{"compound": "CsNaBaBr4", "space_group": "P21/m", "method": "r2SCAN+rVV10", "average QTAIM charge of Cs [e]": 0.86, "average QTAIM charge of Na [e]": 0.85, "average QTAIM charge of Ba [e]": 1.57, "average QTAIM charge of Br [e]": -0.82}
{"compound": "monoclinic K₂LiNp₂S₆", "space_group": "C2/m", "method": "r2SCAN+rVV10", "average QTAIM charge of K [e]": 0.82, "average QTAIM charge of Li [e]": 0.91, "average QTAIM charge of Np [e]": 2.04, "average QTAIM charge of S [e]": -1.11}
{"compound": "ZrMo3Fe8", "space_group": "P3m1", "method": "r2SCAN meta-GGA", "average QTAIM charge of Zr [e]": 1.50, "average QTAIM charge of Mo [e]": 0.19, "average QTAIM charge of Fe [e]": -0.26}
{"compound": "C7H3Cl2NO4", "space_group": "P-1", "method": "r2SCAN+rVV10", "average QTAIM charge of C [e]": 0.34, "average QTAIM charge of H [e]": 0.32, "average QTAIM charge of O [e]": -0.85, "average QTAIM charge of N [e]": 0.39, "average QTAIM charge of Cl [e]": -0.19}
{"compound": "TiTaCo", "space_group": "Fddd", "method": "r2SCAN meta-GGA", "average QTAIM charge of Ti [e]": 1.17, "average QTAIM charge of Ta [e]": 0.27, "average QTAIM charge of Co [e]": -1.45}
{"compound": "orthorhombic SnO", "space_group": "Pbcm", "method": "r2SCAN+rVV10", "average QTAIM charge of Sn [e]": 1.34, "average QTAIM charge of O [e]": -1.34}
{"compound": "triclinic CaMn₂Cm₂Ti₂O₁₂", "space_group": "P1", "method": "r2SCAN+U", "average QTAIM charge of Ca [e]": 1.60, "average QTAIM charge of Mn [e]": 2.04, "average Bader charge of Cm [e]": 2.15, "average QTAIM charge of Ti [e]": 2.36, "average QTAIM charge of O [e]": -1.22}
{"compound": "trigonal Sc₃NiPd₂", "space_group": "P3̄m1", "method": "r2SCAN meta-GGA", "average QTAIM charge of Sc [e]": 1.56, "average QTAIM charge of Ni [e]": -1.36, "average QTAIM charge of Pd [e]": -1.67}
{"compound": "triclinic La₆IrBr₁₀", "space_group": "P1̄", "method": "r2SCAN+rVV10", "average QTAIM charge of La [e]": 1.68, "average QTAIM charge of Ir [e]": -2.71, "average QTAIM charge of Br [e]": -0.74}
{"compound": "monoclinic LiTlSnBr₄", "space_group": "P2₁/m", "method": "r2SCAN+rVV10", "average QTAIM charge of Li [e]": 0.89, "average QTAIM charge of Tl [e]": 0.71, "average QTAIM charge of Sn [e]": 1.20, "average QTAIM charge of Br [e]": -0.70}
{"compound": "tetragonal Zr₆PdIn", "space_group": "I4/mmm", "method": "r2SCAN meta-GGA", "average QTAIM charge of Zr [e]": 0.38, "average QTAIM charge of Pd [e]": -1.41, "average QTAIM charge of In [e]": -0.88}
{"compound": "LaSc3Cu8", "space_group": "P3m1", "method": "r2SCAN meta-GGA", "average QTAIM charge of La [e]": 1.12, "average QTAIM charge of Sc [e]": 1.46, "average QTAIM charge of Cu [e]": -0.69}
{"compound": "KMnPuS3", "space_group": "Cmcm", "method": "r2SCAN+rVV10", "average QTAIM charge of K [e]": 0.84, "average QTAIM charge of Mn [e]": 1.10, "average QTAIM charge of Pu [e]": 1.79, "average QTAIM charge of S [e]": -1.24}
{"compound": "triclinic RbAg₂IrCl₈", "space_group": "P1̄", "method": "r2SCAN+rVV10", "average QTAIM charge of Rb [e]": 0.88, "average QTAIM charge of Ag [e]": 0.75, "average QTAIM charge of Ir [e]": 1.20, "average QTAIM charge of Cl [e]": -0.45}
{"compound": "monoclinic Zn₄FeSe₅", "space_group": "Cm", "method": "r2SCAN meta-GGA", "average QTAIM charge of Zn [e]": 0.83, "average QTAIM charge of Fe [e]": 0.97, "average QTAIM charge of Se [e]": -0.86}
{"compound": "orthorhombic Ga₃I₂Br", "space_group": "Cmcm", "method": "r2SCAN+rVV10", "average QTAIM charge of Ga [e]": 0.50, "average QTAIM charge of I [e]": -0.46, "average QTAIM charge of Br [e]": -0.57}